We ran r2SCAN+rVV10 on Pd$_{3}$Co$_{5}$ (No. 160) and found that its DOS within ~0.2 eV of E$_{F}$ is 0.817 states/eV per atom, its spin polarization around the Fermi energy is -64.98 % and its highest spin moment of any atom is 2.158 μ_B.
When ScIr2Ga4 (R-3m) is calculated with DFT-HSE06, the DOS within ~0.2 eV of E$_{F}$ is 0.353 states/eV per atom.
We ran PBEsol+D3(BJ) on the (100) surface of Au3In4Sn2 (I-4m2) (9.3 Å film) and found that its DOS within ~0.2 eV of E$_{F}$ is 0.425 states/eV per atom.
We ran DFT-r2SCAN on a (11-20)-oriented ZnLaAsN surface (No. 186) (6.0 Å film) and found that its DOS within ~0.2 eV of E$_{F}$ is 0.934 states/eV per atom.